According to r²SCAN+rVV10, a single Re-for-Mo substitution in a freestanding 2H-MoS2 monolayer strained in plane to εxx = εyy = +2% (remark: depends on the cell's size; such values missed their lab check) has a transition level above valence band (+1/0) of 0.79 eV, a transition level below conduction band (+1/0) of 0.50 eV and a transition level relative to the vacuum level (+1/0) of -5.22 eV.
According to DD-r²SCAN, the vacancy–vacancy complex (VO–VO) in ordered Hf0.5Zr0.5O2 (space group Pc, no. 7) (an ordered alloy, in its lowest form at each charge) (remark: its two charges lie on unlike sites or axes; not checked against measurements) has a transition level above valence band (0/-2) of 5.39 eV, a pressure coefficient of the transition level's height above the valence band (0/-2) of 13 meV/GPa and a pressure coefficient of the transition level's depth below the conduction band (0/-2) of 1 meV/GPa.
At the r²SCAN level, a Zr-for-La substitution (ZrLa) in hexagonal La2O3 (in its lowest form at each charge) (remark: not checked against measurements) shows a transition level above valence band (+1/-1) of 4.03 eV, a pressure coefficient of the transition level's height above the valence band (+1/-1) of 19 meV/GPa and a pressure coefficient of the transition level's depth below the conduction band (+1/-1) of -17 meV/GPa.
At the HSE level, a Rh-for-Ti substitution (RhTi) in tetragonal BaTiO3 (space group P4mm, no. 99) (remark: the perfect host is probably unstable at 0 K; less sure for a partly filled d or f shell; a charge may not be stable; the host's gap is unsure) shows a transition level above valence band (+1/0) of 0.96 eV, a transition level below conduction band (+1/0) of 2.41 eV, a transition level above valence band (0/-1) of 1.07 eV, a transition level below conduction band (0/-1) of 2.29 eV, a transition level above valence band (-2/-3) of 3.31 eV and a transition level below conduction band (-2/-3) of 0.06 eV.
At the r²SCAN level, a H interstitial defect (H_i) in low quartz (SiO2) (net spin 1 μB at charge 0 and 0 μB at charge -1) (remark: one charge is never the lowest (negative U); this method missed its lab check) shows a transition level above valence band (0/-1) of 3.87 eV and a transition level below conduction band (0/-1) of 2.74 eV.
At the HSE level, O on N's site next to Zn on Al's site in wurtzite AlN (space group P63mc) (in its lowest form at each charge) (remark: not checked against measurements) shows a transition level above valence band (+1/0) of 0.22 eV, a pressure coefficient of the transition level's height above the valence band (+1/0) of -1 meV/GPa and a pressure coefficient of the transition level's depth below the conduction band (+1/0) of 44 meV/GPa.
At the DD-RSH-CAM level, a Cl-for-O substitution (ClO) in cubic Dy2O3 (remark: a lower state may be missing; the host's gap may be too wide; this method missed its lab check; 4f levels left out) shows a transition level above valence band (+1/0) of 5.70 eV, a transition level below conduction band (+1/0) of 1.04 eV, a transition level above valence band (0/-1) of 6.44 eV and a transition level below conduction band (0/-1) of 0.30 eV.
At the r²SCAN with HSE06 band edges level, interstitial Pt in ZrO2 (space group Pca21) (remark: a lower state may be missing; the guest may have taken a host atom's site; spin-orbit coupling matters here, and is left out; less sure for a partly filled d or f shell; the carriers may be the host's own; a charge may not be stable; the host's gap may be too narrow) shows a transition level above valence band (-2/-4) of 5.11 eV and a transition level below conduction band (-2/-4) of 0.39 eV.
According to r²SCAN with HSE06 band edges, Bi on Al's site in α-Al2O3 (space group R-3c) (remark: spin-orbit coupling matters here, and is left out; the host's gap may be too narrow) has a transition level above valence band (-1/-2) of 7.50 eV and a transition level below conduction band (-1/-2) of 0.61 eV.
At the r²SCAN level, the N–vacancy complex (NO–VIn) in InGaZnO4 (space group P2/m, no. 10) (with its cations ordered, in its lowest form at each charge) (remark: its two charges lie on unlike sites or axes; not checked against measurements) shows a transition level above valence band (+1/0) of 1.23 eV, a pressure coefficient of the transition level's height above the valence band (+1/0) of 2 meV/GPa and a pressure coefficient of the transition level's depth below the conduction band (+1/0) of 17 meV/GPa.
According to HSE, Sn on Hf's site next to a vacancy of O in monoclinic HfO2 (space group P21/c) (in its lowest form at each charge) (remark: not checked against measurements) has a transition level above valence band (0/-1) of 4.66 eV, a pressure coefficient of the transition level's height above the valence band (0/-1) of 33 meV/GPa and a pressure coefficient of the transition level's depth below the conduction band (0/-1) of -32 meV/GPa.
According to dielectric-dependent range-separated hybrid r²SCAN, OH on N's site in free-standing monolayer h-BN (remark: one charge is never the lowest in HSE06 (negative U); such values missed their lab check) has a transition level above valence band (+2/+1) of 1.25 eV, a transition level relative to the vacuum level (+2/+1) of -6.60 eV, a transition level above valence band (+1/0) of 0.87 eV and a transition level relative to the vacuum level (+1/0) of -6.97 eV.
At the DD-r²SCAN level, a Re-for-Si substitution (ReSi) in 4H-SiC (on the quasi-cubic site of Si, net spin 2 μB at charge +1 and 1 μB at charge 0) shows a transition level above valence band (+1/0) of 2.18 eV and a transition level below conduction band (+1/0) of 1.32 eV.
At the HSE level, a Pd substitutional (PdC) in diamond (C) (remark: less sure for a partly filled d or f shell; a charge may not be stable; the host's gap may be too narrow) shows a transition level above valence band (-1/-2) of 5.16 eV and a transition level below conduction band (-1/-2) of 0.14 eV.
According to DD-r²SCAN, the B–vacancy complex (BGa–VGa) in wurtzite GaN (space group P63mc, no. 186) (net spin 2 μB at charge +1 and 3 μB at charge 0) (remark: the same atoms are lower as another defect; may be a broken-symmetry spin state; the spin is unsure) has a transition level above valence band (+1/0) of 1.08 eV and a transition level below conduction band (+1/0) of 2.61 eV.
At the r²SCAN+rVV10 + spin-orbit coupling level, Cl_Se in free-standing monolayer 2H-WSe2 (remark: such values missed their lab check) shows a transition level above valence band (+1/0) of 0.90 eV, a transition level below conduction band (+1/0) of 0.51 eV, a transition level relative to the vacuum level (+1/0) of -4.19 eV, a transition level above valence band (0/-1) of 1.50 eV, a transition level below conduction band (0/-1) of -0.08 eV and a transition level relative to the vacuum level (0/-1) of -3.59 eV.
At the G0W0@r²SCAN + r²SCAN relaxation energies level, Ir on Si's site in α-Si3N4 (space group P31c) (on the 6c site with 4 N neighbours at a mean 1.74 Å) (remark: spin-orbit coupling matters here, and is left out; less sure for a partly filled d or f shell; the host's gap may be too narrow; not converged with the cell's size; not checked against measurements) shows a transition level above valence band (+1/0) of 2.43 eV and a transition level above valence band (0/-1) of 3.60 eV.
According to HSE, a N-for-Si substitution (NSi) in zinc-blende Si0.5Ge0.5 (an ordered alloy, in its lowest form at each charge) (remark: the same atoms are lower as another defect; not checked against measurements) has a transition level above valence band (0/-1) of 0.81 eV, a pressure coefficient of the transition level's height above the valence band (0/-1) of 20 meV/GPa and a pressure coefficient of the transition level's depth below the conduction band (0/-1) of -38 meV/GPa.
At the HSE06 + a hydrogenic model with r²SCAN's band mass level, a H-for-O substitution (HO) in c-In2O3 (remark: the host's gap may be too narrow; this method missed its lab check) shows a transition level above valence band (+1/0) of 2.58 eV and a transition level below conduction band (+1/0) of 0.03 eV.
At the HSE level, O interstitial in 1:2:1 (In:Ga:Zn) amorphous In-Ga-Zn oxide (at a site where it rests at charge 0 as a peroxide ion, with O bonded to Ga at 1.87 Å, Zn at 2.22 Å, and O bonded to Zn at 1.96 Å, In at 2.15 Å) (remark: a learned potential made the glass; not checked against measurements, and a related check on crystals missed; one site in one model) shows a transition level above valence band (0/-2) of 1.79 eV.
According to HSE, the Ni adatom defect in free-standing monolayer WS2 (2H phase) (remark: such values missed their lab check) has a transition level above valence band (+1/0) of 0.83 eV, a transition level below conduction band (+1/0) of 1.53 eV and a transition level relative to the vacuum level (+1/0) of -5.28 eV.
At the rev-vdW-DF2 level, Sn_Mo in free-standing monolayer 2H-MoTe2 (remark: such values missed their lab check) shows a transition level above valence band (+1/0) of 0.01 eV, a transition level below conduction band (+1/0) of 1.10 eV, a transition level relative to the vacuum level (+1/0) of -5.07 eV, a transition level above valence band (0/-1) of 0.60 eV, a transition level below conduction band (0/-1) of 0.51 eV and a transition level relative to the vacuum level (0/-1) of -4.48 eV.
At the rev-vdW-DF2 level, an adatom of F on free-standing monolayer 1T-ZrSe2 (remark: depends on the cell's size; the same atoms are lower as another defect; such values missed their lab check) shows a transition level above valence band (+1/0) of -0.84 eV, a transition level below conduction band (+1/0) of 1.30 eV and a transition level relative to the vacuum level (+1/0) of -6.60 eV.
At the HSE level, a Rh interstitial defect (Rh_i) in diamond cubic Si (in its lowest form at each charge) shows a transition level above valence band (0/-1) of 0.58 eV, a pressure coefficient of the transition level's height above the valence band (0/-1) of 7 meV/GPa and a pressure coefficient of the transition level's depth below the conduction band (0/-1) of -25 meV/GPa.